DFT results

Crystal, Space group, Functional, Result
Cs4Zr5O12, R-3m, r2SCAN+rVV10, shear modulus 35 GPa; Young's modulus 90 GPa
TiTa5Re10N24, C2/m, PBEsol, net moment 0.0 μB per atom